First-principles data

DFT-r2SCAN gives Au2C16Ca3 (space group P6/mmm, No. 191) an incompressibility of 124 GPa.